Calculated properties

α-cristobalite SiO2(101) with 4.9 single silanols per nm², band of the torsion of OH bonded to Hf (one mode per cell) at the reacting site after the step O-HfI3* + H2O → O-HfI2(OH)* + HI (earlier: HfI4 binds at O-H and loses I as HI), 1.6 nm² cell / DFT (PBEsol) (remark: such values missed their lab check in r2SCAN+rVV10; the product may have lower forms; less sure, as it couples to atoms that were held) / harmonic wavenumber 348 cm-1